Computed values

## MnCdS2 (R3m)
SevenNet-0 (machine-learned potential) results
remark: not the ground state
volume: 24.1 Å³/atom

## HfSi3C2Ge2 (Pm)
DFT-PBE results
density: 5.870 g/cm³
mean distance to the nearest neighbour: 2.075 Å
lattice constant a: 5.167 Å
lattice constant b: 3.069 Å
lattice constant c: 7.706 Å
β of the conventional cell: 90.44 °

## Si2CO6 (C2), +2% strain along the [010] axis, no transverse cell relaxation
DFT-r2SCAN results
calculated smallest direct gap: 6.789 eV

## WHfCSi (R3m), under biaxial strain of -1.6% in the (0001) plane
DFT-PBEsol results
volume: 13.8 Å³/atom

## CoRb3Cs3O4 (P63mc)
PBE+U results
largest spin moment on one atom: 2.620 μB

## GaInS2, 2D sheet, keeping the InGaSe2 lattice
DFT-r2SCAN results
remark: doubtful
ionization energy: 6.26 eV

## Al2Ga2P3As (Amm2), uniaxially strained by +1.2% along [010]
DFT-PBE results
volume: 21.7 Å³/atom

## Sn2Ge2Se3Te (Pm), +1.6% strain along the [010] axis, no transverse cell relaxation
rev-vdW-DF2 results
hole mass (harmonic mean over directions): 0.260 m_e
energy relative to the unstrained cell: 1.272 meV/atom
uniaxial stress, positive in tension: 1.060 GPa

## Ni6PtFe (P4/mmm)
DFT-PBE results
volume: 11.7 Å³/atom

## FeScO3 (P4mm)
DFT-PBEsol results
remark: not the ground state
volume: 12.0 Å³/atom

## BN (P-6m2), under biaxial strain of -1.6% in the (0001) plane
DFT (LDA) results
lowest optical phonon at the zone centre (negative if imaginary): 43.02 cm⁻¹

## Ta3B2Si (P-3m1)
DFT (LDA) results
lattice constant a: 3.240 Å
lattice constant c: 8.739 Å
density: 12.38 g/cm³
mean distance to the nearest neighbour: 2.301 Å
shortest distance from Ta to its first shell of neighbours: 2.221 Å
longest distance from Ta to its first shell of neighbours: 2.289 Å

## SnHfS4 (P-4m2)
vdW-DF results
lowest optical phonon at the zone centre (negative if imaginary): 52.10 cm⁻¹

## Ga2SeS (P-6m2), uniaxially strained by +1% along [1-100]
revPBE+D3(BJ) results
hole mass (harmonic mean over directions): 0.310 m_e

## MoReS3Se (P-6m2), +3% biaxial strain in the (0001) plane
PBE+D3(BJ) results
density of states within about 0.4 eV of the Fermi level: 0.504 states/eV per atom
energy relative to the unstrained cell: 17.41 meV/atom
mean in-plane stress, positive in tension: 4.540 GPa

## tetragonal perovskite TiPbO3, uniaxially strained by -1.6% along [110]
DFT-PBE results
remark: doubtful
mean electron mass: 0.89 m_e